Calculated properties

Mo-Pt-Pd compound MoPt6Pd (P4/mmm), Au replacing Pt (next to 4 Pd and 8 Pt), 1 out of 24
functional: vdW-DF3-opt1
density of states within about 0.4 eV of the Fermi level: 0.982 states/eV per atom

Nb4BSi (P4/mcc)
functional: MGGAC
density of states within about 0.4 eV of the Fermi level: 0.451 states/eV per atom

La-Ir compound La3Ir2 (R-3)
functional: r2SCAN meta-GGA
density of states within about 0.4 eV of the Fermi level: 0.770 states/eV per atom

tungsten vanadium sulfide WVS4 (P-6m2)
functional: GGA-PBEsol
density of states within about 0.4 eV of the Fermi level: 0.304 states/eV per atom
spin polarisation near the Fermi level: -18.63 %
largest spin moment on one atom: 0.804 μB

CdI2-type titanium ditelluride, Ga replacing Ti, 1 out of 9
functional: vdW-DF3-opt1
density of states within about 0.4 eV of the Fermi level: 0.538 states/eV per atom

titanium tungsten palladium germanide Ti2WPd3Ge3 (Amm2), neutral Pd-site vacancy (site 1 of 2), 36 atoms per supercell
functional: r2SCAN meta-GGA
density of states within about 0.4 eV of the Fermi level: 0.688 states/eV per atom

yttrium platinum germanide YPt2Ge (P63/mmc), neutral Pt-site vacancy, 32 atoms per supercell
functional: BLYP
density of states within about 0.4 eV of the Fermi level: 0.454 states/eV per atom

ThSi2-type yttrium disilicide, Gd replacing Y, 1 out of 10
functional: HSE12s
density of states within about 0.4 eV of the Fermi level: 0.372 states/eV per atom
spin polarisation near the Fermi level: 0.29 %
net spin moment of the cell: 7.12 μB
largest spin moment on one atom: 7.145 μB

silver copper oxide Ag2Cu2O3 (Fddd), N replacing O (next to 4 Cu), 1 out of 12
functional: r2SCAN meta-GGA
density of states within about 0.4 eV of the Fermi level: 0.207 states/eV per atom
spin polarisation near the Fermi level: -32.23 %
net spin moment of the cell: 3 μB
largest spin moment on one atom: 0.560 μB

Ca2ScPd4Ge3 (P-4m2), neutral N interstitial, 30-atom cell
functional: HSE06 hybrid DFT
density of states within about 0.4 eV of the Fermi level: 0.408 states/eV per atom

Cu4ZnSn (F-43m), Cd substituting for Sn, 1 in 4
functional: DFT-LDA
density of states within about 0.4 eV of the Fermi level: 0.356 states/eV per atom

Co-Ni-Cu-Al compound Co2NiCuAl4 (Amm2)
functional: DFT-LDA
density of states within about 0.4 eV of the Fermi level: 0.494 states/eV per atom

dititanium carbide (I41/amd), vanadium replacing Ti, 1 out of 16
functional: r2SCAN meta-GGA
density of states within about 0.4 eV of the Fermi level: 0.515 states/eV per atom

cobalt germanide Co7Ge (Pmm2), neutral Co-site vacancy (site 2 of 5), 32 atoms per supercell
functional: GGA-PBEsol
density of states within about 0.4 eV of the Fermi level: 1.127 states/eV per atom
spin polarisation near the Fermi level: -52.61 %
net spin moment of the cell: 38.42 μB
largest spin moment on one atom: 1.700 μB

strontium platinum copper silicide SrPt2CuSi2 (P-3m1), Pb replacing Si, 1 out of 8
functional: r2SCAN meta-GGA
density of states within about 0.4 eV of the Fermi level: 0.314 states/eV per atom

Zr-Pd-Bi compound ZrPd12Bi3 (P4/mmm), neutral Pd-site vacancy (site 3 of 5), 32 atoms per supercell
functional: HISS
remark: doubtful: the average over energy may be far from the value at the Fermi level itself, and can even change the other way
density of states within about 0.4 eV of the Fermi level: 0.394 states/eV per atom